DFT results

Formula  Symmetry  Case  Theory  Result
Co₂Ge₃O₈  C2/m, monoclinic  (100) surface, 9.5 Å film  PET-OMat-S (machine-learned potential)  specific surface energy 0.47 J m⁻²
PuPt₂  Fd3̄m, cubic  -  r2SCAN  D(E) averaged from about 0.4 eV below to about 0.4 eV above EF 1.574 states/eV per atom; spin polarization near the Fermi level 71.69 %; highest spin magnetic moment among all atomic sites 5.272 μ_B